| Compound | Space group | Case | Functional | Remark | Result |
|---|---|---|---|---|---|
| ScPtAs | F-43m | - | DFT (LDA) | - | volume 18.4 Å³/atom |
| RbNa2P | Fm-3m | - | MACE-MPA-0 (machine-learned potential) | - | formation energy -0.22 eV/atom |
| BeCd4Te5 | I-4 | - | mBJ | - | hole mass (harmonic mean over directions) 0.327 m_e |
| BaCaZnSe3 | Cmcm | - | DSH | - | computed band gap 3.44 eV |
| Zn5S2SeTe2 | R3m | +1.5% uniaxial strain along [1-100], other dimensions held | GW (G₀W₀@PBEsol) | - | computed smallest direct gap 1.142 eV |
| NaScPb2O6 | R3 | (10-10) in-plane biaxial strain of -0.5% | DFT (PBEsol) | doubtful | mean electronic relative permittivity 6.328; long-wavelength refractive index (mean over directions) 2.516 |
| Sc2HfS4 | Cmmm | - | DFT (PBEsol) | - | volume 18.9 Å³/atom |
| ordered Sb2S0.5Se0.5Te2 | Pm | - | PET-OMAD-S+D3(BJ) (machine-learned potential) | - | shear modulus (Hill average) 24.38 GPa; Young's modulus (Hill average) 63.17 GPa; Poisson's ratio (Hill average) 0.295 |
| CaMgO2 | P4/nmm | - | DFT (r2SCAN) | without LO-TO splitting | highest zone-center phonon 692 cm-1 |
| MgCdHgTe3 | P3m1 | - | PET-OMat-S (machine-learned potential) | without LO-TO splitting | highest zone-center phonon 244 cm-1 |
| BiGaO3 | Cm | - | SevenNet-0+D3(BJ) (machine-learned potential) | - | lowest optical phonon at the zone centre (negative if imaginary) 58.18 cm⁻¹ |
| CsFeF6 | R-3m | - | B3LYP | - | computed band gap 4.12 eV |
| ordered Ga1.75Al0.25NP | P3m1 | - | DFT (r2SCAN) | - | formation energy -0.39 eV/atom |
| ordered Zr0.5Ti0.5SeTe | P3m1 | +1% strain applied along the [11-20] axis | r2SCAN+D3(BJ) | - | density of states within about 0.2 eV of the Fermi level 0.273 states/eV per atom; energy relative to the unstrained cell 0.651 meV/atom; uniaxial stress, positive in tension 0.839 GPa |
| ZnHfS3 | R-3c | - | DFT (PBEsol) | - | transverse speed of sound in a polycrystal 2.579 km/s; elastic Debye temperature 315.0 K |
| ordered MoS1.25Se0.75 | Cm | - | GFN1-xTB (tight binding) | doubtful: it relaxed to a cell whose proportions differ from the given one's by over 8% | volume 18.7 Å³/atom |
| BaLaCoSe4 | I4mm | - | hybrid DFT (HSE06) | - | volume 25.9 Å³/atom |
| Ta2NbIr | Fm-3m | - | DFT (PBEsol) | - | formation energy -0.40 eV/atom |
| CsRb2AuF4 | Imm2 | - | r2SCAN+D3(BJ) | - | formation energy -2.25 eV/atom |
| Cs2Sr2PBi | P4mm | - | DFT (PBEsol) | doubtful | mean electronic relative permittivity 6.708; long-wavelength refractive index (mean over directions) 2.590 |
| TaRu2Ti | Fm-3m | - | BEEF-vdW | - | density of states within about 0.2 eV of the Fermi level 1.006 states/eV per atom; mean Fermi velocity 3.132 10⁵ m/s |
| Li3ClI2 | Imm2 | - | DFT (r2SCAN) | - | computed band gap 4.78 eV |
| LuAl | Pm-3m | +0.8% strain applied along the [001] axis | SevenNet-l3i5 (machine-learned potential) | without LO-TO splitting | highest zone-center phonon 238 cm-1 |
| KAu | Fm-3m | - | hybrid DFT (HSE06) | - | computed band gap 2.64 eV |
| YSc4InN6 | P3m1 | - | r2SCAN+D3(BJ)-ATM | doubtful: it includes the strain energy of another functional's geometry | formation energy -1.80 eV/atom |
| K4PdPtS4 | Cm | - | revPBE0 | - | shear modulus (Hill average) 14.12 GPa; Young's modulus (Hill average) 37.17 GPa; highest zone-centre vibration of the computed cell 348.9 cm⁻¹; energy of mixing from K2PtS2 and K2PdS2 in the Cmc21 structure 0.049 meV/atom; Poisson's ratio (Hill average) 0.316; longitudinal speed of sound in a polycrystal 3.734 km/s |
| Nb2MoRu | P4/mmm | - | DFT (r2SCAN) | - | bulk modulus 241 GPa |
| ilmenite-type sodium manganese trichloride | - | (11-20) in-plane biaxial strain of -1.5% | hybrid DFT (HSE06) | - | magnetic moment 1.00 μB/atom |
| ordered Sr0.5Ba0.5O2 | C2/m | - | vdW-DF2 | - | formation energy -2.26 eV/atom |
| MgFeO2 | I41/amd | - | hybrid DFT (HSE06) | - | largest spin moment on one atom 3.695 μB |
| ZnPt2Si2 | C2/m | - | PET-OMat-S (machine-learned potential) | - | volume 16.4 Å³/atom |
| LaAg2Ga2 | I4/mmm | - | hybrid DFT (HSE06) | - | volume 21.3 Å³/atom |